At the PET-OMat-S (machine-learned potential) level, NiAuIn (F-43m) shows an energy of formation of -0.07 eV per atom.
According to PET-OMat-S (machine-learned potential), La2CuGa (Pmm2) (remark: without LO-TO splitting) has a top optical phonon of 158 cm⁻¹.
At the PBEsol level, BaCa2PBi (P4mm) shows a volume of 37.1 Å³ per atom.
At the PET-OMAD-S+D3(BJ) (machine-learned potential) level, BaSrMgAs2 (Cmc21) (remark: without LO-TO splitting) shows a top optical phonon of 281 cm⁻¹.
At the r2SCAN level, YPdAuAg (I-4m2) shows a density of 11.03 g/cm³, a mean distance to the nearest neighbour of 2.982 Å, a lattice constant a of 4.235 Å, a lattice constant c of 8.397 Å and a mean distance from the Y site to its 12 nearest neighbours of 2.986 Å.
According to r2SCAN, BaMnWO6 (P312) (-2% uniaxial strain along [11-20]) has a net moment of 0.33 μB per atom.
At the HSE06 level, TiTaZn2 (P4/mmm) shows a net moment of 0.26 μB per atom.
According to LDA, B8 magnesium telluride (+3% shear strain between [1-100] and [11-20]) has an energy relative to the unstrained cell of 1.651 meV/atom and a shear stress of 0.706 GPa.
According to HSE06, Li4OBr2 (I4/mmm) has a computed band gap of 6.04 eV.
At the PBEsol level, SrZn2O3 (Immm) shows a mean electron mass of 0.27 electron masses.
According to rVV10, ZrMo2O8 (zirconium molybdate) (C2/m) (remark: without LO-TO splitting) has a top optical phonon of 955 cm⁻¹.
According to r2SCAN, Ba2Ag5LaSe5S (Cm) (+0.5% biaxial strain in the (010) plane) (remark: without LO-TO splitting) has a top optical phonon of 224 cm⁻¹.